First-principles data

According to ωB97M-V//ωB97X-D3(BJ), the gas-phase ligand exchange WBr5 + SiH2Cl2 → WBr4Cl + SiH2BrCl (remark: not checked against measurements; strong spin-orbit coupling is left out) has an activation enthalpy ΔH‡ at 298 K for the doublet pathway from isolated reactants of 63.9 kJ mol⁻¹.
According to r²SCAN-D4//ωB97X-D3(BJ), the gas-phase protolysis Ni(CH2CHCH2)2 + CH3CH2OH → Ni(CH2CHCH2)(CH3CH2O) + CH3CHCH2 (remark: the same calculation in ωB97M-V missed its lab check on activation energies; the saddle lies below the separated products) has a Δ‡H at 298 K (singlet PES, referenced to separated reactants) of 27.8 kJ mol⁻¹.
According to PBE0-D3(BJ)//ωB97X-D3(BJ), the gas-phase abstraction Ru(cod)(CO)3 + Cl → Ru(cyclo[CH2CH2CHCHCH2CHCHCH])(CO)3 + HCl (cod: 1,5-cyclooctadiene) (remark: the same calculation in ωB97M-V missed its lab check on activation energies) has an activation enthalpy ΔH‡ at 298 K for the doublet pathway from isolated reactants of -71.1 kJ mol⁻¹.
At the PBE0-D3(BJ)//ωB97X-D3(BJ) level, the gas-phase protolysis Sc(Me-amd)3 + CH3OH → Sc(Me-amd)2(CH3O) + HMe-amd (HMe-amd: N,N'-dimethylacetamidine, Me-amd: N,N'-dimethylacetamidinate) (remark: the same calculation in ωB97M-V missed its lab check on activation energies; the saddle lies below the separated products) shows a Δ‡H at 298 K (singlet PES, referenced to separated reactants) of -52.6 kJ mol⁻¹.